Simulation summary

GaAl6P7 (R3) by r2SCAN0 → calculated widest gap near the Fermi level 3.138 eV, calculated gap between filled and empty levels 3.138 eV
W2MoVSe8 (Pmm2), Sb_W defect (site 2 of 2), 1/4 substitution by r2SCAN+rVV10 → lattice constant a 3.400 Å, lattice constant b 12.73 Å, lattice constant c 5.904 Å, mean distance from the doped site to its 6 nearest neighbours 2.676 Å, change in volume per atom 4.181 %
K2Li2SeTe (P4mm), Se_Te[0] defect, calculated in a cell of 48 atoms by HSE06 hybrid DFT → calculated widest gap near the Fermi level 3.215 eV, calculated gap between filled and empty levels 3.215 eV
Ti2GaC MAX phase (P63/mmc), V substituting for Ti, 1 in 16 by r2SCAN meta-GGA → substitution energy 0.5 eV
VTe2 (R3m), sheet, 1 layer by r2SCAN+D3(BJ)+SOC → ionization potential 5.1 eV
AgCu5Zn4(101) surface (P4/mmm), 8.6-Å-thick slab by SevenNet-0 (machine-learned potential) → surface energy 1.3 J/m2
CsH (caesium hydride) (P63/mmc) by HSE06 hybrid DFT → formation energy -0.2 eV/atom [experiment: CsH (Fm-3m): formation enthalpy = -55 kJ/mol]
Pb5Sn2Se7 (P-1), In_Sn defect, 1/4 substitution by DFT-LDA → calculated gap between filled and empty levels 0.000 eV
Ca3Au2AgIn3(10-10) surface (P-62m), 6.8-Å-thick slab by r2SCAN+SOC (remark: doubtful) → density of states within about 0.2 eV of the Fermi level 0.487 states/eV per atom
SrLaAg2Ge2 (P-3m1), Va_Ag[0] defect, 24-atom supercell, elemental reference states by r2SCAN meta-GGA → formation energy 1.1 eV
MgRuGa(110) surface (I4mm), 13.5-Å-thick slab by r2SCAN meta-GGA → mean distance to the nearest neighbour 2.575 Å, distance between the film's outermost nuclei 11.39 Å, shortest distance between two atoms 2.447 Å
AgCuZn2(11-20) surface (R-3m), 5.5-Å-thick slab by DFT (PBEsol) → work function 4.3 eV
HfWO4(100) surface (P4/nmm), 3.5-Å-thick slab by DFT (PBEsol) → surface energy 1.0 J/m2
TiTaSn4 (I4/mcm), Mo_Ti defect, 1/4 substitution by DFT (PBEsol) → density of states within about 0.4 eV of the Fermi level 0.665 states/eV per atom
Zn2Ga3Al6 (R-3m), Va_Al[0] defect (next to 9 Al and 3 Zn), calculated in a cell of 44 atoms by r2SCAN meta-GGA → largest shift of a host atom 0.096 Å
trirutile nickel tantalate(001) surface, 9.0-Å-thick slab by DFT (PBEsol) → ionization potential 6.2 eV
Zr2PdAl2 (P4/mbm), (100) surface, 12.9 Å film by DFT (PBEsol) → density of states within about 0.2 eV of the Fermi level 0.702 states/eV per atom
Zr5SnGe2 (Fmmm), Al substituting for Ge, 1 in 8 by HSE06 hybrid DFT → density of states within about 0.4 eV of the Fermi level 0.708 states/eV per atom
ordered ZnS0.6Te0.4 (Cm), Va_Te[0] defect (site 2 of 2), 30-atom supercell, elemental reference states by HSE06 hybrid DFT → formation energy 2.6 eV
WMn2Si (P4/mmm), Ga_Si defect, 1/8 substitution by PET-OMat-S (machine-learned potential) → substitution energy 0.8 eV
BaPt3Cu2 (P6/mmm) by r2SCAN meta-GGA → density of states within about 0.4 eV of the Fermi level 0.484 states/eV per atom
ZnSnPSb(010) surface (Cc), 12.7-Å-thick slab by PET-OMat-S (machine-learned potential) → surface energy 0.5 J/m2
TiNbPdZn(110) surface (P4mm), 4.0-Å-thick slab by r2SCAN meta-GGA (remark: doubtful) → density of states within about 0.2 eV of the Fermi level 0.892 states/eV per atom
BaSr2S3 (P-3m1), Ba_Sr[0] defect, 24-atom supercell, elemental reference states by SCAN+rVV10 (remark: doubtful: it includes the strain energy of another functional's geometry) → formation energy 0.1 eV